Computed values

At the DFT-HSE06 level, Cd4S2SeTe [P-4m2, tetragonal] shows a theoretical bandgap of 1.4 eV.